Calculated properties

formula	symmetry	case	functional	frequency below which heat is carried in 100 nm grains (50%) [cm-1]	frequency below which heat is carried in 100 nm grains (90%) [cm-1]
Ca3V2O3S4	P63	at 600 K	r²SCAN	53	214
triclinic CuZnW2O8	P1	at T = 300 K	r²SCAN	68	313
tetragonal PdCuAsO	P4/nmm	at T = 300 K	r²SCAN	83	233
orthorhombic Sm3GaO6	Cmc21	at T = 600 K	r²SCAN	58	185
orthorhombic K3Fe2Se4	Pnma	at T = 300 K	r2SCAN+rVV10	33	115
Ba5Os3O15Cl	P63cm	at 600 K	r²SCAN	31	325
LaPS	Pnma	at 300 K	r²SCAN	90	241
monoclinic NiCr2Se4	C2/m	at T = 300 K	r²SCAN	78	148